{"formula": "Mg1 Sc1 Sn1", "sg": "No. 129", "xc": "DFT (r2SCAN)", "mean atomic volume [Å^3/atom]": 23.0}
{"formula": "Ca3 O6 Tc1", "sg": "No. 148", "xc": "DFT (r2SCAN)", "hole effective mass in the ab plane [mₑ]": 6.3, "hole effective mass along the c axis [mₑ]": 6.9}
{"formula": "C12H14I2N2O8", "sg": "No. 2", "xc": "r2SCAN+rVV10", "I quadrupolar coupling constant C_Q (absolute value) [MHz]": 14.1, "position of the highest-frequency peak in the iodine NQR spectrum [MHz]": 3.81}
{"formula": "RbTlMoS4", "sg": "Cmcm", "xc": "r2SCAN+rVV10", "m_e* (DOS) [mₑ]": 0.52, "effective conduction band density of states (300 K) [cm^-3]": 9.5e+18, "E_CB2 − E_CB1 [eV]": 0.43, "effective mass (holes) [mₑ]": 1.1, "hole density-of-states effective mass [mₑ]": 1.8, "effective density of states in the valence band at room temperature [cm^-3]": 6e+19}
{"formula": "Ba2FeO4", "sg": "P21/c", "xc": "hybrid DFT (HSE06)", "computed minimum direct energy gap [eV]": 2.48}
{"formula": "F6 Hg1 Ni2", "sg": "No. 162", "xc": "r2SCAN+U", "hole effective mass in the ab plane [mₑ]": 4.7, "hole effective mass along the c axis [mₑ]": 2.7}
{"formula": "H8 N2 O8 S2", "sg": "No. 14", "xc": "r2SCAN + SOC", "valence-band spin splitting Δ_v [meV]": 0.00, "valence-band spin-splitting constant [eV Å]": 0.00, "spin splitting Δ_CB [meV]": 0.00, "spin-splitting coefficient α_CB [eV Å]": 0.00}
{"formula": "Mo2 Nb1", "sg": "No. 69", "xc": "DFT (r2SCAN)", "Bader partial charge averaged over Nb sites [e]": 0.38, "Bader partial charge averaged over Mo sites [e]": -0.19}
{"formula": "Fe1 O6 Ru1 Sr2", "sg": "No. 225", "xc": "r2SCAN+U", "O quadrupolar coupling constant C_Q (absolute value) [MHz]": 5.10, "position of the highest-frequency peak in the oxygen NQR spectrum [MHz]": 1.53}
{"formula": "Am1 Br3 K1", "sg": "No. 63", "xc": "r2SCAN+rVV10", "main component V_zz of the EFG tensor at K [×10²¹ V/m²]": 0.53, "K-site field-gradient asymmetry parameter": 0.65, "K quadrupolar coupling constant C_Q (absolute value) [MHz]": 0.771, "position of the highest-frequency peak in the potassium NQR spectrum [MHz]": 0.412}
{"formula": "I1 K2 Lu1 O6", "sg": "No. 225", "xc": "DFT (r2SCAN)", "position of the highest-frequency peak in the oxygen NQR spectrum [MHz]": 2.76}
{"formula": "B1 Ir1 La1 N1", "sg": "No. 129", "xc": "DFT (r2SCAN)", "electronic density of states N(E_F) with SO coupling [per eV per atom]": 0.20, "cohesive energy including spin-orbit coupling [eV atom⁻¹]": 6.54}